Task: estimate the r2SCAN+D3(BJ) result for S replacing Te in V₃Te₂ in I4/mmm (substitution level 1/10).
Answer: substitution energy -1.39 eV

Task: estimate the DFT (r2SCAN) result for a neutral Sb-site vacancy in Sr₅Ge₂Sb in Fmmm (supercell of 32 atoms).
Answer: density of states within about 0.4 eV of the Fermi level 0.319 states/eV per atom

Task: estimate the DFT-PBEsol result for NbRuC in P4/nmm.
Answer: density of states within about 0.4 eV of the Fermi level 0.642 states/eV per atom, shear modulus (Hill average) 175.8 GPa, Young's modulus (Hill average) 439.7 GPa, elastic constant C11 479.8 GPa, elastic constant C12 234.1 GPa and elastic constant C13 170.8 GPa

Q: What does v2-sregTM give for a (10-10) film of RhIn₂ (≈13-Å-thick layer)?
A: The density of states within about 0.2 eV of the Fermi level is 0.475 states/eV per atom.

Q: What does DFT (r2SCAN) give for the (001) surface of BaCdS2 in Pnma (13.8 Å film)?
A: The calculated smallest direct gap is 2.508 eV.

Task: estimate the GAM result for TiRu5Si4 in P4/mmm.
Answer: density of states within about 0.2 eV of the Fermi level 0.211 states/eV per atom

Task: estimate the r2SCAN+SOC result for YCuBi₂ in P4/nmm.
Answer: calculated band gap 0.00 eV

Task: estimate the GAM result for TiRhCoSn in F-43m (remark: not the ground state).
Answer: net magnetic moment 0.49 μB/atom